Simulation summary

With r2SCAN+SOC, we obtain for the (11-20) surface of Ti4InBiN2 (P-6m2) (4.8 Å film) a vacuum work function of 3.79 eV.